YbCo4P12 (space group Im-3) | DFT (r2SCAN) | reflection dip wavelength λ_dip 750 nm | R at the reflectance dip 33 %
Ba4Nb3O10 (space group I4/mmm) | DFT (r2SCAN) | reflection dip wavelength λ_dip 570 nm | R at the reflectance dip 1 %
LiCoAs (space group P4/nmm) | DFT (r2SCAN) | reflection dip wavelength λ_dip 470 nm | R at the reflectance dip 38 %
pyrochlore Ca2Ir2O7 | DFT (r2SCAN) | reflection dip wavelength λ_dip 510 nm | R at the reflectance dip 5 %